PBE run on Er4Rh7Sn6 (space group Im-3m) finished: average volume per atom = 19.7 A^3/atom
r2SCAN run on Gd2PtSb2 (space group P63mc) finished: average volume per atom = 26.0 A^3/atom
r2SCAN run on LiLuO2 (space group P3m1) finished: average volume per atom = 12.4 A^3/atom
r2SCAN+rVV10 run on CsCoSnO4 (space group Pmmn) finished: average volume per atom = 15.6 A^3/atom